clean W(110), reaction [S]* + SiH(NMe2)3 → NMe2* + [S]SiH(NMe2)2* (SiH(NMe2)3 = tris(dimethylamino)silane) at a full inhibitor layer of butanethiol (bound by BuSH → C4H9* + S* + ½ H2; 2.7 per nm²), 1.48 nm² periodic slab, gas held at 10 Pa
functional: transition-state theory on r2SCAN+rVV10
remark: not checked against measurements; an unconfirmed saddle; the product can fall back, so it assumes a further step that takes 1 s; the separated products may be too high; with estimated vibrations
log10 of the net rate per site in s⁻¹, ignoring competing reactions (150 °C): -32.3
log10 of the net rate per site in s⁻¹, ignoring competing reactions (250 °C): -27.6
log10 of the net rate per site in s⁻¹, ignoring competing reactions (350 °C): -25.8

a-SiO₂ with a surface OH coverage of 4.1 per nm², reaction O-[C3H9Si]* + Ru(EtCp)(dmpd) → O-Ru(EtCp)* + [C3H9Si]dmpd (Ru(EtCp)(dmpd) = (2,4-dimethylpentadienyl)(ethylcyclopentadienyl)ruthenium) at a full inhibitor layer of (dimethylamino)trimethylsilane (bound by SiMe3(NMe2) + H* → SiC3H9* + C2H7N; 2.8 per nm²), less one molecule per cell,, 1.45 nm² periodic slab, gas held at 10 Pa
functional: transition-state theory on optB88-vdW//r2SCAN+rVV10
remark: not checked against measurements; a higher saddle may lie on the way; from a constrained structure, not a true saddle; one patch of a glass that a learned potential made; the separated products may be too high; the slab has a lower form; with estimated vibrations
log10 of the net rate per site in s⁻¹, ignoring competing reactions (150 °C): -31.0
log10 of the net rate per site in s⁻¹, ignoring competing reactions (250 °C): -24.6
log10 of the net rate per site in s⁻¹, ignoring competing reactions (350 °C): -20.2

a-Al₂O₃ with a surface OH coverage of 7.2 per nm², reaction O-[C3H9Si]* + MoO2Cl2 → O-MoOCl2(O[C3H9Si])* at a full inhibitor layer of (diethylamino)trimethylsilane (bound by SiMe3(NEt2) + H* → SiC3H9* + C4H11N; 2.7 per nm²), 1.11 nm² periodic slab, gas held at 10 Pa
functional: transition-state theory on rev-vdW-DF2//r2SCAN+rVV10
remark: not checked against measurements; one patch of a glass that a learned potential made; the product can fall back, so it assumes a further step that takes 1 s; the slab has a lower form; with estimated vibrations
log10 of the net rate per site in s⁻¹, ignoring competing reactions (250 °C): -11.0
log10 of the net rate per site in s⁻¹, ignoring competing reactions (400 °C): -11.7
log10 of the net rate per site in s⁻¹, ignoring competing reactions (550 °C): -12.2

a-HfO₂ with a surface OH coverage of 6.7 per nm², reaction [CH3S]* + Hf(NMe2)4 → NMe2* + [CH3S]Hf(NMe2)3 (Hf(NMe2)4 = tetrakis(dimethylamido)hafnium) at a full inhibitor layer of methanethiol (bound by MeSH + OH* → CH3S* + H2O; 3.3 per nm²), less one molecule per cell,, 1.19 nm² periodic slab, gas held at 10 Pa
functional: transition-state theory on rev-vdW-DF2//r2SCAN+rVV10
remark: not checked against measurements; from a constrained structure, not a true saddle; in the adsorbed product the ligand only bridges to the surface; one patch of a glass that a learned potential made; the products lie above the transition state; with estimated vibrations
log10 of the net rate per site in s⁻¹, ignoring competing reactions (150 °C): 0.2
log10 of the net rate per site in s⁻¹, ignoring competing reactions (250 °C): 0.5
log10 of the net rate per site in s⁻¹, ignoring competing reactions (350 °C): 0.3

clean Ru(0001), reaction [C4H7O2]* + HfCl4 → Cl* + [C4H7O2]HfCl3* at a full inhibitor layer of butanoic acid (bound by nPrCOOH → C4H7O2* + ½ H2; 6.3 per nm²), 1.57 nm² periodic slab, gas held at 10 Pa
functional: transition-state theory on r2SCAN+rVV10
remark: not checked against measurements; from a constrained structure, not a true saddle; the final products' energy is unknown; with estimated vibrations
log10 of the net rate per site in s⁻¹, ignoring competing reactions (150 °C): -44.6
log10 of the net rate per site in s⁻¹, ignoring competing reactions (250 °C): -36.2
log10 of the net rate per site in s⁻¹, ignoring competing reactions (350 °C): -30.5

amorphous Si3N4 with 4.3 NH2 and 4.3 NH per nm², reaction Hthd → thd* + H* (by O-H scission, opening one of the surface's Si-N bonds; Hthd = 2,2,6,6-tetramethyl-3,5-heptanedione (enol)), 2.33 nm² cell, gas at 10 Pa
functional: transition-state theory on rev-vdW-DF2//r2SCAN+rVV10
remark: this method missed its lab check on sticking probabilities; its edge-sharing tetrahedra may be unusually reactive; one patch of a glass that a learned potential made; the product can fall back, so it assumes a further step that takes 1 s; the slab has a lower form; with estimated vibrations
log10 of the net rate per site in s⁻¹, ignoring competing reactions (150 °C): -11.0
log10 of the net rate per site in s⁻¹, ignoring competing reactions (250 °C): -11.8
log10 of the net rate per site in s⁻¹, ignoring competing reactions (350 °C): -12.4
log10 of the net rate per site in s⁻¹, ignoring competing reactions (450 °C): -12.8